Simulation summary

Q: What does r²SCAN give for SnIrSc (P-62m)?
A: The density is 10.48 g/cm³, the energy above competing phases is -35 meV/atom, the cohesive energy is 5.63 eV/atom and the states at Fermi level is 0.44 per eV per atom.

Q: What does r²SCAN give for Pt2OsHf (P-3m1)?
A: The density is 19.99 g/cm³, the energy above competing phases is 115 meV/atom, the cohesive energy is 7.24 eV/atom and the states at Fermi level is 0.57 per eV per atom.

Q: What does r²SCAN give for Pd3Sc4 (I4/mmm)?
A: The density is 6.28 g/cm³, the energy above competing phases is 34 meV/atom, the cohesive energy is 4.83 eV/atom and the states at Fermi level is 0.54 per eV per atom.

Q: What does r²SCAN give for La4Na3K3O9 (R3m)?
A: The density is 4.47 g/cm³ and the cohesive energy is 5.06 eV/atom.

Q: What does r2SCAN+rVV10 give for ZnKP (P63/mmc)?
A: The density is 3.16 g/cm³, the energy above competing phases is -103 meV/atom and the cohesive energy is 2.63 eV/atom.

Q: What does r²SCAN give for ZnPb4F10 (Fmm2)?
A: The density is 7.72 g/cm³, the energy above competing phases is 12 meV/atom and the cohesive energy is 3.99 eV/atom.

Q: What does r2SCAN+rVV10 give for AlScO3 (R3m)?
A: The density is 3.86 g/cm³ and the cohesive energy is 6.89 eV/atom.
Measurements on AlScO3 (perovskite, Pnma) find a density of 4.28 g/cm³.

Q: What does r2SCAN+D4 give for GeTe (R-3m)?
A: The density is 5.76 g/cm³ and the states at Fermi level is 0.026 per eV per atom.
Measurements on GeTe (R3m) find a density of 6.14 g/cm³.

Q: What does PBE give for LuGa (Cmcm)?
A: The density is 9.06 g/cm³, the energy above competing phases is -39 meV/atom, the cohesive energy is 3.99 eV/atom and the states at Fermi level is 0.75 per eV per atom.

Task: estimate the r²SCAN result for SnAuCa (F-43m).
Answer: density 7.57 g/cm³, energy above competing phases 90 meV/atom, cohesive energy 3.63 eV/atom and states at Fermi level 0.69 per eV per atom

Task: estimate the r2SCAN+rVV10 result for LiGaSnO4 (P4122).
Answer: density 5.76 g/cm³, energy above competing phases 35 meV/atom and cohesive energy 4.88 eV/atom

Task: estimate the r²SCAN result for InScS2 (R-3m).
Answer: density 4.10 g/cm³ and cohesive energy 4.58 eV/atom

Q: What does r²SCAN give for NiPrGe (Pnma)?
A: The density is 7.77 g/cm³, the energy above competing phases is 56 meV/atom and the states at Fermi level is 0.90 per eV per atom.

Task: estimate the r²SCAN result for ordered Cs0.5Li0.5TlO2 (P2/m).
Answer: density 8.16 g/cm³ and cohesive energy 3.34 eV/atom

Task: estimate the PBE result for Ir2CsSi2 (I4/mmm).
Answer: density 7.73 g/cm³, cohesive energy 5.32 eV/atom and states at Fermi level 0.54 per eV per atom

Task: estimate the PBEsol result for Heusler SnTaCo2.
Answer: density 12.34 g/cm³ and states at Fermi level 0.47 per eV per atom

Q: What does PBEsol give for CdZnSiS4 (I-4)?
A: The density is 3.78 g/cm³.

Task: estimate the r2SCAN+rVV10 result for PbPdHf (Amm2).
Answer: density 12.55 g/cm³, cohesive energy 5.12 eV/atom and states at Fermi level 0.704 per eV per atom

Q: What does r²SCAN give for NbSb2 (C2/m)?
A: The density is 8.13 g/cm³, the energy above competing phases is -99 meV/atom, the cohesive energy is 4.16 eV/atom and the states at Fermi level is 0.12 per eV per atom.
Experiment gives it a density of 8.22 g/cm³ (monoclinic).

Q: What does r2SCAN+rVV10 give for Pt2CsP2 (I4/mmm)?
A: The density is 8.14 g/cm³, the cohesive energy is 4.57 eV/atom and the states at Fermi level is 0.41 per eV per atom.

Task: estimate the r2SCAN+rVV10 result for PdZrGe (Pnma).
Answer: density 8.82 g/cm³, energy above competing phases -153 meV/atom, cohesive energy 5.80 eV/atom and states at Fermi level 0.06 per eV per atom

Task: estimate the r²SCAN result for Al2Ga4La3Sr (Amm2).
Answer: density 5.23 g/cm³ and cohesive energy 3.82 eV/atom

Task: estimate the r²SCAN result for Ni8AcYCa2 (R3m).
Answer: density 7.67 g/cm³, cohesive energy 4.27 eV/atom and states at Fermi level 0.913 per eV per atom

Task: estimate the r2SCAN+rVV10 result for PbI2 (P63/mmc).
Answer: density 6.11 g/cm³, energy above competing phases 82 meV/atom and cohesive energy 2.65 eV/atom
In the lab, PbI2 (P-3m1) shows a density of 6.16 g/cm³ (specific gravity) and a cohesive energy of 1.97 eV per atom.

Q: What does PBEsol give for LaPtAgSn2 (P4/nmm)?
A: The density is 9.84 g/cm³ and the states at Fermi level is 0.38 per eV per atom.

Task: estimate the r2SCAN+D4 result for ZnPoO3 (P4mm).
Answer: density 8.24 g/cm³

Q: What does r2SCAN+rVV10 give for SnNb2TiH2 (Ama2)?
A: The density is 7.60 g/cm³, the energy above competing phases is 19 meV/atom, the cohesive energy is 4.83 eV/atom and the states at Fermi level is 0.32 per eV per atom.

Task: estimate the PBE result for IrSr2 (I4/mcm).
Answer: density 6.70 g/cm³, energy above competing phases 106 meV/atom, cohesive energy 3.61 eV/atom and states at Fermi level 0.53 per eV per atom

Q: What does r²SCAN give for CoThSi3 (I4mm)?
A: The density is 7.63 g/cm³, the energy above competing phases is -19 meV/atom, the cohesive energy is 5.57 eV/atom and the states at Fermi level is 0.31 per eV per atom.

Q: What does r²SCAN give for Ga2ZrTeO8 (P2)?
A: The density is 6.26 g/cm³, the energy above competing phases is 56 meV/atom and the cohesive energy is 5.17 eV/atom.

Q: What does rev-vdW-DF2 give for CsTaO3 (R-3)?
A: The density is 6.72 g/cm³ and the energy above competing phases is 30 meV/atom.

Q: What does r2SCAN+rVV10 give for CdMgSiSe4 (I-4)?
A: The density is 4.47 g/cm³ and the cohesive energy is 3.50 eV/atom.